First-principles data

When randomly distributed Ru vacancies in Ru2Al3 (I4/mmm) (Ru-site fraction 8%, overall site fraction 3.0/100) is calculated with PBEsol, the d_min(Ru–Ru) is 2.91 angstrom, the smallest separation between any ruthenium atom and its nearest aluminum neighbour is 2.45 angstrom and the d_min(Al–Al) is 2.61 angstrom.